As measured, CrB (Cmcm) has a work function of 3.02 eV (extrapolated to 0 K from linear high-temperature dependence). We ran DFT (PBEsol) on a (001)-oriented orthorhombic chromium monoboride surface (slab thickness = 5.8 Å) and found that its work function is 4.86 eV.
We ran DFT (PBE) on a thin film exposing the (010) face of zirconium monosilicide (≈8 Å thick, Si → Sn substitution at the outermost Si sites) and found that its work function is 4.14 eV.
When a 2D sheet of BC15 (intermediate pair configuration) is calculated with DFT (PBEsol) (remark: doubtful), the work function is 5.23 eV.
We ran DFT (PBE) on the (100) surface of khatyrkite (CuAl2) (slab thickness = 12.2 Å) and found that its work function is 4.41 eV.
We ran DFT (PBE) on the (001) surface of Ta2NbC3 (Immm) (18.9 Å film) and found that its work function is 4.16 eV.
When the (10-10) surface of InSn (P63/mmc) (15.9 Å film) is calculated with DFT (PBEsol), the work function is 4.07 eV.
We ran DFT (PBE) on a (010)-oriented MoW surface (Cmme) (slab thickness = 8.9 Å) and found that its work function is 4.66 eV.
When the (11-20) surface of TaWN2 (P-6m2) (5.8 Å film) is calculated with DFT (PBE), the work function is 4.12 eV.
When the (100) surface of FeAs2 (Pnnm) (10.5 Å film) is calculated with r2SCAN meta-GGA, the work function is 4.86 eV.
We ran DFT (PBE) on the (101) surface of C16 Zr2Ni (I4/mcm) (8.2 Å film) and found that its work function is 3.51 eV.
When a sheet of HfTaSe2Te2 (Pm) (1 layer) is calculated with rev-vdW-DF2 (remark: doubtful), the work function is 4.56 eV.
We ran DFT-LDA on a (010)-oriented Zr3CN2 surface (Immm) (slab thickness = 4.6 Å) and found that its work function is 2.57 eV.